In the lab, undoped NiMoO4 (C2/m) shows a band gap of 2.0 eV. We ran PBEsol on N substituting for O (site 3 of 5) in alpha-NiMoO4 in C2/m (3.12% N) (remark: doubtful) and found that its computed largest gap near EF is 0.380 eV.
When Mg₃TiNi₄ in P4/mmm, tetragonal is calculated with PET-OMat-S (machine-learned potential), the bulk modulus B0 is 97 GPa.
When the (110) facet of BaYAg₂ in P4/mmm, tetragonal (10.6 Å thick) is calculated with PBEsol, the work function φ is 2.8 eV.
We ran HSE06 on a neutral Te antisite on the Cd site (site 2 of 3) in Cd₅ZnSe₅Te in P3, trigonal (supercell size: 36 atoms) and found that its computed largest gap near EF is 1.296 eV and its computed HOMO-LUMO energy gap ΔEHL is 1.296 eV.